First-principles data

Task: estimate the r2SCAN with hybrid band edges result for an a-Al0.9Y0.1O0.91N0.39/gallium nitride stack (remark: a learned potential made the glass; this method failed a lab check: barrier for electrons).
Answer: E_c(Al0.9Y0.1O0.91N0.39) - E_c(GaN) 1.806 eV

Q: What does r2SCAN+rVV10 with HSE06 band edges give for monolayer GeSe on NiSi2(111) (remark: the sheet didn't stay whole; this method failed a lab check: a barrier's change between two contacts, against spectra)?
A: The n-SBH is 1.044 eV and the p-SBH is 0.826 eV.

Task: estimate the r2SCAN+rVV10 with HSE06 band edges result for Ti2AlN(0001) (P63/mmc) on top of Ca5P3O12F(0001) (P63/m) (remark: this method failed a lab check: a barrier's change between two metals on one substrate).
Answer: n-SBH 2.02 eV and p-SBH 5.53 eV

Task: estimate the r2SCAN with HSE06 band edges result for HfC on 6H-SiC(0001) (remark: this method failed its lab check).
Answer: n-SBH 1.20 eV and p-SBH 1.71 eV

Task: estimate the r2SCAN+rVV10 with HSE06 band edges result for Fm-3m Pd(110) on Fddd Sc2Se3(001) (remark: this method failed a lab check: a barrier's change between two metals on one substrate).
Answer: n-SBH 0.43 eV and p-SBH 0.82 eV

Q: What does r2SCAN+rVV10 with HSE06 band edges give for the h-BN monolayer/zirconium ditelluride interface?
A: The n-SBH is 3.839 eV and the p-SBH is 1.782 eV.

Task: estimate the r2SCAN with HSE06 band edges result for VPd2 on AlN(0001) (remark: this method failed its lab check).
Answer: n-SBH 2.81 eV and p-SBH 2.80 eV

Q: What does r2SCAN+rVV10 with HSE06 band edges give for tantalum dioxide (100) (P42/mnm) on top of Sr4As2O(001) (I4/mmm) (remark: this method failed a lab check: a barrier's change between two metals on one substrate)?
A: The n-SBH is 0.74 eV and the p-SBH is 1.01 eV.